compound; symmetry; theory; bulk modulus [GPa]
Cs3Na9(BO3)4; Cm; r2SCAN; 51
MnInO3; P63cm; r2SCAN; 187
MgHg2Cd2Te5; I-4m2; r²SCAN+rVV10; 42
UB6O12; R-3; r²SCAN+rVV10; 50
Ti2Co3Ga; P-3m1; r2SCAN; 179
KFeGe2SiO8; P-1; r²SCAN+U; 49
Hf6ON2; P-31m; r2SCAN; 189
RhIr2; P63/mmc; r2SCAN; 345
Zr4Be2Al2C7; P-3m1; r2SCAN; 194
BaLa3Ru7IrB8; P-1; r2SCAN; 170
Sc15HfO24; R-3; r2SCAN; 180
CaY8MgSi6O26; P3; r2SCAN; 135